Simulation summary

body-centered cubic columbium; RPBE + Boltzmann transport (remark: the phonons aren't converged); ρph(295 K): 17.6 uOhm cm; ρph(373 K): 22.6 uOhm cm
Heusler AlZrNi2; RPBE + Boltzmann transport (remark: the same calculation in r2SCAN missed its lab check; the lattice has imaginary phonons at 295 K in one or more functionals); ρph(295 K): 59.3 uOhm cm
LuAlSi (Cmcm); RPBE + Boltzmann transport (remark: the same calculation in r2SCAN missed its lab check); ρph along the a axis at 295 K: 11.6 uOhm cm; phonon-limited electrical resistivity along b at 295 K: 28.0 uOhm cm; electron-phonon resistivity at 295 K along [001]: 15.4 uOhm cm; phonon-limited electrical resistivity at 295 K, averaged over directions: 16.1 uOhm cm
LiRh3 (Imm2); r2SCAN + Boltzmann transport (remark: this method missed its lab check); ρph along the a axis at 295 K: 7.51 uOhm cm; phonon-limited electrical resistivity along b at 295 K: 18.5 uOhm cm; electron-phonon resistivity at 295 K along [001]: 12.0 uOhm cm; phonon-limited electrical resistivity at 295 K, averaged over directions: 11.1 uOhm cm